Computed values

crystal & space group & theory & remark & result & expt. \\
\hline
Pd$_8$Ba$_8$O$_{23}$ & P$\bar{1}$ & r2SCAN & - & decomposition energy (negative if stable) 30 meV per atom & - \\
Bi4AuMo2ReO16 & P2 & r2SCAN & - & cell volume per atom 15 A^3/atom & - \\
LiNbO3-type SnMgO$_3$ & - & r2SCAN+rVV10 & - & G-modulus 100 GPa; tensile modulus 252 GPa & - \\
(011) Cr$_2$AgF$_7$ surface & Imma & r2SCAN & may be polar & γ$_{surf}$ 1.1 J/m² & - \\
VTlTeO$_6$ & P$\bar{3}$1c & r2SCAN & - & G-modulus 24 GPa; tensile modulus 63 GPa & - \\
Zn$_9$S$_8$ & Imm2 & r2SCAN & - & enthalpy of formation -0.8 eV/atom & - \\
GaPrO$_3$ & Pnma & r2SCAN & - & enthalpy of formation -2.9 eV/atom & - \\
LaNaCs$_2$I$_6$ & Fm$\bar{3}$m & HSE06 & - & calculated direct gap E$_g$^dir 4.30 eV; ρ 3.95 g/cm^3; decomposition energy (negative if stable) 17 meV per atom & LaNaCs2I6 (elpasolite): density = 4.2 g/cm³ (approximate value, Ce-doped) \\
Y4MgS7 & C2/m & r2SCAN & - & enthalpy of formation -2.3 eV/atom & - \\
Al$_2$K$_3$H$_6$F$_3$ & P6$_3$/m & r2SCAN+rVV10 & - & enthalpy of formation -1.3 eV/atom & - \\
(001) Ni$_5$GeTe$_2$ surface & I4/mmm & r2SCAN & - & E$_{vac}$ − E$_F$ 4.4 eV & - \\
Ni$_2$SbTe$_2$ & P6$_3$/mmc & r2SCAN & - & enthalpy of formation -0.3 eV/atom & - \\
Sc$_6$K$_2$Te$_9$ & P$\bar{6}$2m & PBEsol & - & net spin moment 0.0 μB per atom & - \\
Mn2AlN3 & P-3m1 & r2SCAN+rVV10 & - & cell volume per atom 9 A^3/atom & - \\
Co5Pt4 & I4/mmm & r2SCAN & - & bulk modulus K 227 GPa & - \\
Cr$_3$In$_2$Cl$_8$ & P$\bar{3}$m1 & r2SCAN+rVV10 & - & cell volume per atom 26 A^3/atom & - \\